DFT results

## α-cristobalite SiO2(101) with 4.9 single silanols per nm², Si atom (in C6H16NSi; bonded to N and 2 C, and to O of the surface) of the adsorbed product of the step O-H* + SiMe3(NEt2) → O-SiMe2(NEt2)* + CH4, coverage 0.61 per nm²
PBEsol ΔSCF on r2SCAN+rVV10 geometries results
remark: not checked against measurements; the product may have lower forms
core-level Si 2p3/2 binding-energy shift (relative to Si bonded to N and 3 C in gaseous SiMe3(NEt2)): 1.08 eV

## bare amorphous InGaZnO4, C atom (bonded to H and 2 O) of intact adsorbed HCOOH, coverage 0.86 per nm²
HSE06 ΔSCF on r2SCAN+rVV10 geometries results
remark: its lab check passed, but had no case like this; one small patch, and a learned potential made the glass; at best metastable, as a reacted form is lower; less sure, as electrons probably drifted into a level that the hole pulls down
C 1s core ionization energy (relative to the vacuum level of the surface with no adsorbate, calibrated using one experimental peak): 295.54 eV

## organosilicate glass (SiCOH) with 25% of its bridges as Si-CH2-Si (Si32C16O48H32 model), reaction Si-C + NH3 → Si-NH2 + H-C of one molecule with one Si-C bond, at one 1.86 Å bond picked for a low transition state, with the attacked Si bonded to 2 O and 2 C, and the leaving C to 2 H and 2 Si at angles of 105°, 106° and 126° to the bond
r2SCAN+rVV10 results
remark: barely checked against measurements; the glass is a bond-switching model; probably about 0.2 eV too low, to judge by coupled cluster on molecules
barrier height ΔE‡ relative to the infinitely separated molecule and glass: 1.63 eV
barrier height from the molecule's lowest-energy configuration adjacent to the bond: 2.00 eV

## gas-phase dissociative electron attachment e⁻ + AlMe3(AsH3) → AlMe2(AsH3) + CH3⁻
CCSD(T)//ωB97X-D3(BJ) results
remark: not checked against measurements
0 K thermochemical threshold energy: 3.51 eV

## one Re atom on free-standing monolayer 1H-WSe2 with two Se vacancies, one in each face and as close as they can be
r2SCAN+rVV10 results
remark: this method missed its lab check
energy of the Re atom at its global minimum site, bulk Re as reference: 3.39 eV
energy at the through-sheet saddle point with respect to bulk rhenium: 4.72 eV
energy of the most strongly bound site measured from the adatom state on the pristine sheet: -3.74 eV
energy relative to an adatom on the pristine sheet at the transition state for passing through: -2.42 eV

## In2O3 (bixbyite), (111) surface, no adsorbates, ligand transfer O* + CCl4 → O-CCl3* + Cl*, which hands Cl to a top In atom (originally bonded to 5 O), 1.78 nm² cell
HSE06-D3(BJ)//r2SCAN+rVV10 results
remark: not checked against measurements
pre-reaction adsorption energy, negative for a bound state: -0.86 eV

## a free-standing (101) film of 6 cation layers cut from tetragonal (P42/nmc) HfO2, indexed on a 3.6 × 3.6 × 5.2 Å cell, bare, doped with 1 Ta for Hf and 1 N for O per 45 Å² cell, dopants in the outermost cation layer
r2SCAN+rVV10 results
remark: not checked against measurements; the doped film is only metastable
solution energy (taking up monoclinic TaON and giving off monoclinic HfO2): 0.339 eV per Ta
vacuum-level offset of the doped film minus that of the undoped film (dopant-side face relative to the opposite face): 0.07 eV

## ZrF3(OH) → ZrF2(OH) + F (gas phase)
B2GP-PLYP-D3(BJ)//ωB97X-D3(BJ) results
remark: not checked against measurements
bond dissociation energy (BDE) at 0 K: 6.70 eV

## two-atom system of uncharged Li and Pt in free space, lowest electronic state found
scalar-relativistic r2SCAN results
HOMO level at 1.5 Å separation: -5.02 eV
HOMO level at 1.6 Å separation: -5.30 eV
HOMO level at 1.8 Å separation: -5.08 eV

## a 5-atom Ag cluster on Pt(111), lowest form found, unreacted with the surface
r2SCAN+rVV10 results
remark: this method missed its lab check; the program warned about an electronic state
energy gain per atom on clustering of isolated adatoms (positive if clustering is favorable): 0.14 eV
binding energy of one atom to the rest of the adsorbed cluster, relative to an isolated adatom (positive if bound): 0.25 eV
formation energy per atom with respect to bulk metal: -0.03 eV
average binding energy per atom of the supported cluster, free-atom reference (positive = bound): 3.20 eV
E_3 + E_2 − EN (adsorbed clusters, N the total number of atoms): 0.41 eV

## antipolar Pbca phase of ZrO2 with 3.12% of the cations replaced by Y, another 3.12% by Sc and 1.56% of the O atoms removed for charge compensation, stress-free, one quasi-random Zr30YScO63 cell
r2SCAN+rVV10 results
average Bader charge of Y: 2.25 e
average Bader charge of Zr: 2.69 e
average Bader charge of Sc: 2.09 e
average Bader charge of O: -1.35 e

## gaseous InH3(PMe3), name: trihydrido(trimethylphosphine)indium
PBE0-D3(BJ)//ωB97X-D3(BJ) results
remark: not checked against measurements; the ion is at best metastable
VDE of the anion (dissociated into weakly bound fragments): 1.45 eV